Ca2 Ge3 Pt4 [Cmce, orthorhombic] by r2SCAN meta-GGA → formation energy -0.83 eV/atom
VMnSi [P-62m] by r2SCAN meta-GGA → formation energy -0.44 eV/atom
Pb1 Se3 Tl4 [I4/mcm, tetragonal] by r²SCAN+rVV10 → formation energy -0.48 eV/atom
Ag1 La2 O2 [I4/mmm, tetragonal] by r2SCAN meta-GGA → formation energy -2.55 eV/atom
Bi2 Cu2 O4 S2 Y1 [I4/mmm, tetragonal] by r²SCAN+rVV10 → formation energy -1.60 eV/atom
Fe1 Ge1 O1 Te1 [Pbcm, orthorhombic] by r²SCAN+rVV10 → formation energy -0.50 eV/atom
Ir1 Mg1 Pd1 Zr1 [F-43m, cubic] by r2SCAN meta-GGA → formation energy -0.78 eV/atom
Np1 O6 V2 [C2/m, monoclinic] by r²SCAN+U → formation energy -2.89 eV/atom
MnZn4 [C2/m] by r2SCAN meta-GGA → formation energy -0.04 eV/atom
Nb2 Sb1 V1 [Ama2, orthorhombic] by r2SCAN meta-GGA → formation energy -0.29 eV/atom
Er1 Se2 Tl1 [R-3m, rhombohedral] by r²SCAN+rVV10 → formation energy -1.60 eV/atom
Ga1 K2 P2 [P21/c, monoclinic] by r²SCAN+rVV10 → formation energy -0.59 eV/atom